DD-PBE0 on HSE06 geometries run on alpha-quartz GeO2 in P3121, F on O's site next to F on O's site, charge -1, spin 1/2, about C1 symmetry, nucleus: Ge with 3 O at 1.81 to 1.82 Å and 1 Ge at 2.67 Å, 2.67 Å from the atom with the most spin (remark: this charge is never the stable one; the isotropic part lacks core polarization) finished: ⁷³Ge isotropic HF parameter a = -655 MHz, anisotropic ⁷³Ge hyperfine coupling constant b (A∥ = a + 2b) = -9.40 MHz
DD-PBE0 on HSE06 geometries run on diamond-cubic Ge, N_Ge-Oᵢ pair, at the measured lattice, charge 0, spin 1/2, about C1 symmetry, nucleus: Ge with 4 Ge at 2.45 Å, 4.03 Å from the atom with the most spin, the higher in isotropic coupling's size of 2 such (remark: the isotropic part lacks core polarization) finished: ⁷³Ge isotropic HF parameter a = -14.8 MHz, anisotropic ⁷³Ge hyperfine coupling constant b (A∥ = a + 2b) = -1.75 MHz
r2SCAN on HSE06 geometries run on 2H-AlN, Ge_Al-S_N pair, charge -1, spin 1/2, about Cs symmetry, nucleus: Ge with 2 N at 2.00 Å, 1 S at 2.52 Å and 2 Al at 2.58 Å, part of the defect and with the most spin (remark: the isotropic part lacks core polarization) finished: ⁷³Ge isotropic HF parameter a = -74.6 MHz, anisotropic ⁷³Ge hyperfine coupling constant b (A∥ = a + 2b) = -28.9 MHz